Task: estimate the DD-PBE0 on HSE06 geometries result for a Sc$_\text{Si}$ center in diamond cubic Si (charge 0, spin 1/2, about Cs symmetry, nucleus: Si with 3 Si at 2.32 Å and 1 Sc at 2.67 Å, with the most spin) (remark: sensitive to the k-mesh).
Answer: net spin on the atom (in its Voronoi cell) 0.318 electrons